CuNb<sub>2</sub>O<sub>6</sub> (copper(II) niobate) (space group P-1, #2), at 600 K by r2SCAN meta-GGA => frequency below which heat is carried in 100 nm grains (50%) 97 cm-1, frequency below which heat is carried in 100 nm grains (90%) 412 cm-1